Calculated properties

r2SCAN gives Ag₂S₃Te (Cc, #9) a clamped-ion dielectric permittivity ε(∞) of 7.87, a vibrational part of the static dielectric constant of 4.55, a refractive index n of 2.81, a linear birefringence of 0.201, a normal-incidence reflectivity from ε_∞ of 0.225 and an electronic part of the polarisability (α_el) of 23.6 Å³ per formula unit.
r2SCAN gives Sr₃Ga₃NbSi₂O₁₄ (SNGS) (P321, #150) a largest longitudinal component of the piezoelectric stress tensor in any direction of 0.40 C/m2, a maximum d_33 over all directions of 4.5 pC/N, a maximum shear piezoelectric coefficient d of 8.9 pC/N, a magnitude of the hydrostatic piezoelectric coefficient d_h of 0.0 pC/N, a maximum g_33 over all directions of 41.1 mV m/N and a highest thickness coupling coefficient k_t² of 1.0 %.
r2SCAN gives Ca₆GaN₅ (P6₃/mcm, #193) (300 K) a median phonon MFP for thermal transport of 10 nm, a median group velocity of heat-carrying phonons of 3.8 km s⁻¹ and a median phonon scattering time for heat-carrying modes of 2.5 ps.
r²SCAN+U and HSE06 gives CaFeMg₁₄O₁₆ (Pmmm, #47) a strongest IR peak position of 333 cm⁻¹, an intensity of the strongest IR band of 4143 km/mol, a total IR intensity of 19624 km/mol and a highest polar LO phonon frequency of 724 cm⁻¹.
r2SCAN predicts that delafossite-type CuN₂Nb has a dimensionless Fröhlich coupling strength for electrons of 0.611, a polaronic binding energy of a conduction electron of 29 meV, a conduction-band polaron mass of 0.36 m_e, an α_h of 0.557, a h⁺ polaron binding energy of 26 meV and a polaron-renormalized hole effective mass of 0.33 m_e.
r2SCAN gives cubic rubidium cadmium trifluoride (Pm3̄m, #221) a static k value of 12.
r²SCAN+U gives BaNi₄O₈ (R3̄m, #166) a mean linear expansion coefficient α at 1000 K of 7.9 ppm/°C and a mean linear expansion coefficient α at 1300 K of 8.0 ppm/°C.
HSE06 + spin-orbit coupling gives mobile holes (h⁺) in α-boric oxide (remark: The holes are so heavy that they may hop rather than move in bands, which the calculation assumes) a Seebeck coefficient at 900 K and a carrier concentration of 1e+18 cm⁻³ of 951 μV K⁻¹, a Seebeck coefficient at 900 K and a carrier concentration of 1e+19 cm⁻³ of 753 μV K⁻¹, a Seebeck coefficient at 900 K and a carrier concentration of 1e+20 cm⁻³ of 554 μV K⁻¹ and a Seebeck coefficient at 900 K and a carrier concentration of 1e+21 cm⁻³ of 356 μV K⁻¹.
r2SCAN gives Ca₃O₆Ru (P2₁/c, #14) (remark: without LO-TO splitting) a highest-frequency Γ mode without LO–TO splitting of 723 cm⁻¹.
HSE06 predicts that ZnBeS2 (I-42d) has a clamped-ion dielectric permittivity ε(∞) of 5.08, a refractive index n of 2.25, a linear birefringence of 0.025, a normal-incidence reflectivity from ε_∞ of 0.148 and an electronic part of the polarisability (α_el) of 9.24 Å³ per formula unit.
r2SCAN predicts that TaO₂F (tantalum dioxyfluoride) (Imma, #74) has a formation energy relative to the convex hull of 38 meV/atom, a cohesive energy of 6.87 eV atom⁻¹, a calculated density of 6.35 g/cm³ and an energy of formation including the spin-orbit interaction of -3.240 eV atom⁻¹.
r²SCAN+rVV10 predicts that GeMnS₃ (P2₁/c, #14) has a largest phonon frequency in the Brillouin zone of 446 cm⁻¹, a mean phonon frequency of 219 cm⁻¹, a T_D derived from the average phonon frequency of 420 K, a largest gap in the vibrational density of states (VDOS) of 45 cm⁻¹, a vibrational energy at 0 K of 40.7 meV/atom and a constant-volume specific heat capacity at 298 K of 0.498 kJ/(kg K).
HSE06 + spin-orbit coupling gives n-type conduction in IrO₆Sc₃ (R3̄, #148) a Seebeck coefficient at 600 K and a carrier concentration of 1e+18 cm⁻³ of -798 μV K⁻¹, a Seebeck coefficient at 600 K and a carrier concentration of 1e+19 cm⁻³ of -599 μV K⁻¹, a Seebeck coefficient at 600 K and a carrier concentration of 1e+20 cm⁻³ of -401 μV K⁻¹ and a Seebeck coefficient at 600 K and a carrier concentration of 1e+21 cm⁻³ of -201 μV K⁻¹.
r2SCAN gives PdScY (Pnma, #62) a resistivity at room temperature with current parallel to a of 190 μΩ-cm, a ρ_b(300 K) of 75 μΩ-cm and a ρ_c(300 K) of 130 μΩ-cm.
r2SCAN gives H₄Rb₂Zn (Pnma, #62) an RMS atomic displacement (H, a axis, 298 K) of 0.212 Å, a root-mean-square displacement of hydrogen atoms along b at 298 K of 0.215 Å and an rms thermal displacement of H atoms parallel to c at 298 K of 0.218 Å.
r²SCAN + spin-orbit coupling gives holes in chalcopyrite ZnGeAs2 (I-42d) (remark: The undoped crystal's own electrons and holes change the coefficient by 10 μV/K or more up to 10¹⁹ per cm³ at 900 K, and the second set's often at heavier doping and lower temperature too. Those values hang on the gap, and on giving electrons and holes the same relaxation time. r2SCAN usually makes a gap too narrow. HSE06 gives these bands a gap of 0.96 eV) a (S²σ/τ)_max at room temperature subject to abs(S) ≥ 100 μV/K of 6.3 ×10¹⁰ W/(m K² s) and a (S²σ/τ)_max at T = 600 K subject to abs(S) ≥ 100 μV/K of 29 ×10¹⁰ W/(m K² s).
HSE06 + spin-orbit coupling predicts that n-type conduction in CaMg₃O₁₂Si₄ (C2, #5) has a Seebeck coefficient at room temperature and a carrier concentration of 1e+18 cm⁻³ of -394 μV K⁻¹, a Seebeck coefficient at room temperature and a carrier concentration of 1e+19 cm⁻³ of -204 μV K⁻¹ and a Seebeck coefficient at room temperature and a carrier concentration of 1e+20 cm⁻³ of -64 μV K⁻¹.
r²SCAN and r²SCAN+rVV10 gives As₄In₂Sr₃ (Pnnm, #58) a static k value of 17.
r²SCAN + spin-orbit coupling gives mobile holes (h⁺) in CsCl-type cesium auride a Seebeck coefficient at 600 K and a carrier concentration of 1e+18 cm⁻³ of 392 μV K⁻¹, a Seebeck coefficient at 600 K and a carrier concentration of 1e+19 cm⁻³ of 205 μV K⁻¹ and a Seebeck coefficient at 600 K and a carrier concentration of 1e+20 cm⁻³ of 72 μV K⁻¹.
r2SCAN gives PtSeSn (Pca2₁, #29) (remark: signs depend on the cell's orientation) a d15 coefficient of -3.7 pC/N, a d24 coefficient of -0.9 pC/N, a d31 coefficient of -1.5 pC/N, a d32 coefficient of 0.8 pC/N and a d33 coefficient of 0.7 pC/N.
r²SCAN + spin-orbit coupling gives electrons in Mg4Te3S (Pmm2) a Seebeck coefficient at 900 K and a carrier concentration of 1e+18 cm⁻³ of -484 μV K⁻¹, a Seebeck coefficient at 900 K and a carrier concentration of 1e+19 cm⁻³ of -290 μV K⁻¹ and a Seebeck coefficient at 900 K and a carrier concentration of 1e+20 cm⁻³ of -129 μV K⁻¹.
r2SCAN gives Ba₂N₂Ni (I4/mmm, #139) an averaged Ba self-IFC of 76 N/m, an averaged Ni self-IFC of 267 N/m and an averaged N self-IFC of 155 N/m.
r2SCAN gives Ho₃Tl₅ (Cmcm, #63) a DOS at the Fermi level (SOC included) of 0.47 per eV per atom.
r²SCAN+U and HSE06 gives MnO₈PbS₂ (P4₃2₁2, #96) an elastic modulus c11 of 125 GPa, an elastic modulus c12 of 53.1 GPa, an elastic modulus c13 of 36.1 GPa, an elastic modulus c33 of 146 GPa, an elastic modulus c44 of 19.5 GPa and an elastic modulus c66 of 29.3 GPa.
HSE06 + spin-orbit coupling gives holes in CuP2 (P21/c) a Seebeck coefficient at room temperature and a carrier concentration of 1e+18 cm⁻³ of 580 μV K⁻¹, a Seebeck coefficient at room temperature and a carrier concentration of 1e+19 cm⁻³ of 383 μV K⁻¹, a Seebeck coefficient at room temperature and a carrier concentration of 1e+20 cm⁻³ of 197 μV K⁻¹ and a Seebeck coefficient at room temperature and a carrier concentration of 1e+21 cm⁻³ of 65 μV K⁻¹.
r²SCAN+U gives FeCrV2O8 (C2/m) (remark: without LO-TO splitting) a highest-frequency Γ mode without LO–TO splitting of 958 cm⁻¹.
r²SCAN+U gives Ga₂MnO₈Te (Cmmm, #65) a largest phonon frequency in the Brillouin zone of 825 cm⁻¹, a mean phonon frequency of 416 cm⁻¹, a T_D derived from the average phonon frequency of 798 K, a largest gap in the vibrational density of states (VDOS) of 0 cm⁻¹, a vibrational energy at 0 K of 77.4 meV/atom and a constant-volume specific heat capacity at 298 K of 0.472 kJ/(kg K).
r2SCAN gives HfO₈Ti₃ (P1̄, #2) a clamped-ion dielectric permittivity ε(∞) of 6.22, a vibrational part of the static dielectric constant of 22.5, a refractive index n of 2.49, a linear birefringence of 0.147, a normal-incidence reflectivity from ε_∞ of 0.183 and an electronic part of the polarisability (α_el) of 18.6 Å³ per formula unit.
r²SCAN+U+rVV10 and HSE06 predicts that cubic cesium sodium iron chloride has a static k value of 7.
r2SCAN gives Ca3GaN3 (Cmcm) (at 600 K) a median phonon MFP for thermal transport of 11 nm, a median group velocity of heat-carrying phonons of 3.2 km s⁻¹ and a median phonon scattering time for heat-carrying modes of 3.0 ps.
r²SCAN+U predicts that MgFeGeO4 (Imma) has a √⟨u²⟩ per Cartesian component for Mg at 298 K of 0.070 Å, a √⟨u²⟩ per Cartesian component for Fe at 298 K of 0.066 Å, a √⟨u²⟩ per Cartesian component for Ge at 298 K of 0.056 Å and a √⟨u²⟩ per Cartesian component for O at 298 K of 0.070 Å.
r2SCAN predicts that Al₃LaO₇Sr (Cmm2, #35) (600 K) has a lattice thermal conductivity (k_L) of 2.0 W m⁻¹ K⁻¹, a lattice thermal conductivity without isotope scattering of 2.0 W m⁻¹ K⁻¹, a lattice thermal conductivity of a polycrystal with 100 nm grains of 1.8 W m⁻¹ K⁻¹, a lattice thermal diffusivity of 0.73 mm²/s, a constant-volume heat capacity of 2.75 MJ/(m³ K) and a heat-capacity-weighted anharmonic linewidth-to-frequency ratio in percent of 4.8.